DFT results

crystal & space group & system & functional & remark & segregation energy from the bulk (charge state +1) to the dislocation core (charge state -1), Fermi level at mid-gap, sign chosen so that positive means attraction [eV] & binding energy to the dislocation in charge state +1 (positive = attractive) [eV] \\
\hline
cubic GaAs & F-43m & germanium on the gallium sublattice at the Ga core of an undissociated 60° perfect dislocation, Burgers vector 1/2⟨110⟩, line along ⟨110⟩, glide plane (111), core structure: glide set, with a 5/7 ring and a single period, one defect per 16.0 Å of line & r2SCAN & this method missed its lab check in Si; includes the potential of a charged line, which depends on the cell & 0.70 & 0.28 \\